amorphous InGaZnO4 of low density (5.24 g/cm³), O atom (bonded to 2 In and 2 Ga; to 2 In and 1 Ga without the defect; 2.57 Å from the defect) at an O vacancy holding two H (charge 0; as two H on metals; the missing O was bonded to 1 In, 1 Ga and 1 Zn; nearest metals Ga at 1.7 Å, Zn at 2.0 Å, In at 2.6 Å, Zn at 3.0 Å and In at 3.6 Å); r2SCAN (remark: such values missed their lab check; a learned potential made the glass; includes a lasting rearrangement of the glass); ¹⁷O quadrupole coupling constant (C_Q): 3.92 MHz; EFG asymmetry parameter η: 0.58
amorphous indium gallium oxide with an atomic In:Ga ratio of 1:5, O atom (bonded to 1 In and 2 Ga at 1.84 to 2.15 Å), melt-quench model no. 8, without defects; r2SCAN (remark: such values missed their lab check; a learned potential made the glass; the sign means little, as η is near 1); ¹⁷O quadrupole coupling constant (C_Q): -4.78 MHz; EFG asymmetry parameter η: 0.98
interstitial H near the interface of GeO2 on Ge(110), 4.8 Å into the amorphous GeO2 from interface 2, bonded to 1 O at charge +1, bonded to 1 O at charge -1; HSE06 (remark: one site in one model; one charge is only metastable; the H stays a proton, with its electrons on the stack's own atoms; its depth differs with its charge; this method missed its lab check); (+1/0) charge transition level above the Ge VBM: 1.32 eV; CTL (+1/0) depth below the Ge CBM: -0.66 eV; defect level (+1/0) above EV of a-GeO2: 4.65 eV; E_CBM(a-GeO2) − ε(+1/0): 0.54 eV; (+1/-1) charge transition level above the Ge VBM: 0.90 eV; CTL (+1/-1) depth below the Ge CBM: -0.23 eV
amorphous In-Ga-Zn oxide (In:Ga:Zn = 1:2:1), O atom (bonded to 2 Ga and 2 Zn; 3.97 Å from the defect) at an O vacancy holding two H (charge 0; as two H on metals; the missing O was bonded to 1 In, 1 Ga and 1 Zn; nearest metals Zn at 1.8 Å, Ga at 2.1 Å, In at 2.6 Å, Ga at 3.1 Å and Ga at 3.2 Å); r2SCAN (remark: such values missed their lab check; a learned potential made the glass); ¹⁷O quadrupole coupling constant (C_Q): 3.94 MHz; EFG asymmetry parameter η: 0.23
o-hafnium(IV) oxide [Pca21], La_Hf-Ta_Hf pair, charge +1, spin 1/2, about C1 symmetry, nucleus: O with 1 O at 2.07 Å and 4 Hf at 2.19 to 2.32 Å, 2.07 Å from the atom with the most spin; r²SCAN on HSE06 geometries (remark: a lower, rearranged state exists; the electron may be partly the host's own); nuclear quadrupole coupling constant of ¹⁷O: -5.92 MHz; ∫(ρ↑ − ρ↓) dV over the atom's Voronoi cell: 0.384 electrons
baddeleyite (zirconium(IV) oxide), C_i defect, total magnetic moment 1 μB for q = +3 and 0 μB for q = +2, metastable configuration at q = +2; HSE06 (remark: one charge is never the lowest (negative U)); trap level Et − Ev (3+/2+): 2.57 eV; trap depth Ec − Et (3+/2+): 2.72 eV
O_i point defect near the interface of a-HfO2 on a-Al2O3, a-HfO2 side, 5.8 Å from interface 1, nearest neighbors 3 Hf and 1 O (q = +2), 4 Hf (q = -2); r2SCAN (remark: one site in one model; shallow levels aren't counted; includes a wider rearrangement of the stack; the defect moves or rebonds away from this site; its depth differs with its charge); lowest-formation-energy charge state with the Fermi level at the valence band edge of amorphous HfO2: 2 e; defect charge state with the Fermi level at the conduction band edge of amorphous HfO2: -2 e
O vacancy with two H inside, in amorphous InGaO (cation ratio In:Ga = 1:2); HSE06 (remark: a learned potential made the glass; not checked against measurements; only 4 of 8 sites gave a value; a larger cell would probably lower r2SCAN's barrier at some sites); between-site standard deviation of the minimum single-jump migration energy Em for going from two H on metal atoms to one on metal and one in an OH group at charge 0: 0.23 eV; standard deviation across sites of the lowest single-step barrier for H2 formation from two metal-bound H atoms in charge state 0: 0.51 eV
gaseous TiCl3(dmae)⁻, doublet, anion of: trichloro(2-dimethylaminoethoxo)titanium; ωB97X-D3(BJ); Hirshfeld spin population on the 2-dimethylaminoethoxo ligand: 0.02
Fe ad-cluster of 4 atoms on Rh(111), most stable configuration found, no reaction with the surface; RPBE (remark: the same calculation in r2SCAN+rVV10 missed its lab check); cluster binding energy per atom vs. separated adatoms on the surface (positive = bound): 0.21 eV; dissociation energy for loss of one atom as an isolated adatom: 0.33 eV; energy per atom above the bulk-metal reference: 0.49 eV; average binding energy per atom of the supported cluster, free-atom reference (positive = bound): 3.78 eV; energy to split into supported clusters of 2 and 2 atoms: 0.57 eV
amorphous SiO2 with a surface concentration of 1.4 free –OH sites/nm², etch step (*O)SiF3 + HF(g) → *OH + SiF4(g) (HF breaking the last Si-O back bond, with a neighbouring group of the surface as the proton's relay; once the site has reacted with 2 HF), four-coordinate Si site, Si-F = 1.56/1.57/1.58 Å and Si-O = 1.59 Å in the initial state, 1.59 Å bond dissociates, 1.45 nm² periodic cell; HSE06-D3(BJ)//r²SCAN+rVV10 with a CCSD(T) cluster correction (remark: r2SCAN+rVV10 missed its lab check on barriers; a higher saddle may lie on the way; one patch of a glass that a learned potential made; one site of one small amorphous model; the saddle covers only a later part of the step; the surface is metastable, as it has a lower form); activation barrier relative to the adsorbed reactants: 2.00 eV; transition-state energy relative to the separated reactants: 1.61 eV
reaction ZrCp2Cl2* + H* → ZrCp2Cl* + HCl* on Si-terminated ZrSi2(021) (axes c < a < b); optB88-vdW//rev-vdW-DF2 (remark: this method puts whole depositions too far uphill); ΔE_rxn (species adsorbed separately): 1.71 eV
zinc-blende ZnSe [F-43m], Ag on Zn's site, net spin 1 μB at charge 0 and 0 μB at charge -1; HSE06 (remark: such values missed their lab check); full width at half maximum of the emission band at 0 K for electron capture at charge 0: 0.14 eV; emission FWHM at 0 K for hole capture in charge state -1: 0.12 eV
a-In–Ga–Zn–O with cation ratio In:Ga:Zn = 2:1:2, In atom (bonded to 5 O; 2.42 Å from the defect) at an O vacancy with one H 3.5 Å away (charge -1; as H on metal; the missing O was bonded to 1 In, 1 Ga and 1 Zn; the metals nearest to the vacant site are Zn at 1.7 Å, In at 1.9 Å, In at 2.4 Å, Zn at 3.3 Å and In at 3.4 Å); r2SCAN (remark: such values missed their lab check, which had only other elements; a learned potential made the glass; it may ionize in a larger cell; metals trap two of the electrons, and in HSE06 such forms are almost never as stable as charge +1); indium-115 quadrupolar coupling C_Q: 259 MHz; EFG asymmetry parameter η: 0.72
β-Si3N4(0001) (6.0 NH2/nm², 6.0 NH/nm²), C atom (in a molecule with no bond to the surface; bonded to 4 C) of intact adsorbed dicobalt hexacarbonyl tert-butylacetylene, coverage = 0.67/nm2; PBEsol ΔSCF on r²SCAN+rVV10 geometries (remark: not checked against measurements); core-level C 1s binding-energy shift (relative to C bonded to 4 C in gaseous CCTBA): -0.95 eV
dinickel silicide [Pnma], interstitial boron diffusion; PBEsol on rescaled r²SCAN geometries (remark: not checked against measurements; reaching this path from the most stable site may cost more); activation energy for migration along [010] neglecting zero-point energy: 0.56 eV; energy barrier for [010] diffusion with zero-point vibrational energy from r2SCAN: 0.53 eV